Simulation summary

Crystal & System & Functional & Volume per cation [Å^3] & Lattice constant ratio (c/a) & ⟨u⟩ & Mean biaxial stress (tension positive) [GPa] \\
\hline
wurtzite Al$_{0.75}$Sc$_{0.25}$N containing 8.33 at.% boron relative to total cations & (0001)-oriented film at +2% biaxial strain, single Al$_{32}$Sc$_{12}$B$_{4}$N$_{48}$ special quasirandom structure & r2SCAN+rVV10 & 22.46 & 1.483 & 0.3949 & 5.9 \\